First-principles data

Cu2(SeO3)2·H2O [P21/c] by r2SCAN meta-GGA -> me* 8.30 m0
S3 Sr1 Th1 [Pnma] by HSE06 hybrid DFT -> calculated band-gap energy 2.84 eV
KTl2VCl5 [Immm] by HSE06 hybrid DFT -> calculated minimum direct band gap 3.44 eV, calculated band gap in the presence of spin-orbit coupling 3.17 eV
Bi2 Ir2 Zr5 [Cmce] by r2SCAN meta-GGA -> L* value 74, color coordinate a* 2, CIELAB yellow-blue coordinate b* 1, CIE 1976 a,b chroma 2